AgIr3O8 (C2/m) was studied in DFT-r2SCAN, where its net magnetic moment μ equals 0.00 μB/atom. ordered TaNiIn0.5Ga0.5 (P-4m2) was studied in DFT-HSE06, where its computed VBM–CBM gap equals 0.28 eV.